1. HfTiN(100) (Pmn21), 4.7-Å-thick slab: PBE density of states within about 0.2 eV of the Fermi energy 1.017 states/eV per atom
2. In2GaAlP4(010) (Cm), 10.0-Å-thick slab: HSE06 calculated band gap 1.79 eV [experimental value: bulk Al0.25Ga0.25In0.5P (alloy, F-43m): band gap 2.25 eV (disordered alloy, at direct-indirect crossover composition)]
3. SbAs3 (R-3m): PBE V/N 25.4 Å^3/atom
4. NbSnS2Se2 (Pm), nanosheet, 3L: rev-vdW-DF2 (remark: doubtful) work function 5.56 eV
5. orthorhombic CdP2(010), 11.0-Å-thick slab: PBE+D3(BJ) electron affinity (EA) 3.93 eV
6. ZrAlB4 (Pmmm), under +1% of biaxial strain in the (001) plane ({10-10} on the underlying hexagonal axes): LAK density of states within about 0.4 eV of the Fermi energy 0.157 states/eV per atom
7. B2 NiMn (Pm-3m), Pt substituting for Ni, 12.5% Pt: PBEsol lattice parameter a 2.901 Å, avg. dopant–NN distance (8 neighbors) 2.565 Å, relative change in volume per atom 3.259 %
8. Y2Tl5In (I4/mmm), neutral missing Tl atom (next to 2 In, 6 Tl and 4 Y), 32-atom supercell, referenced to the pure elements: PET-OMAD-S (machine-learned potential) ΔE_f 0.76 eV
9. Hf2ZrTa3N6 (P3m1): r2SCAN lattice parameter a 3.039 Å, lattice constant c 16.67 Å
10. Ba2SrPt3Sb3 (R32): PBE polycrystalline transverse sound velocity 1.593 km s⁻¹, θ_D from elastic constants 171.2 K
11. ordered In0.5Ga0.5P(11-20) (R-3m), 3.8-Å-thick slab: LDA (remark: doubtful: it includes the strain energy of another functional's geometry) surface formation energy 0.63 J/m2
12. α-GeSe (Pnma), nanosheet, 3L: SCAN (remark: doubtful) hole eff. mass (directional harmonic avg.) 0.235 m0
13. Ca2SiCO6 (R32): r2SCAN lattice parameter a 5.227 Å, lattice constant c 16.68 Å
14. PtSSe (P3m1), sheet, 2 layers: PBEsol calculated band gap 0.44 eV
15. Ba2CuHgS4 (P4/mmm), S-site Se (5-fold site), site fraction 1/16: r²SCAN+SOC (remark: doubtful: it includes the strain energy of another functional's geometry) ΔE_sub 0.05 eV
16. NiSb2 (Pnnm), (010) surface, 9.6 Å film: LDA surface formation energy 1.02 J/m2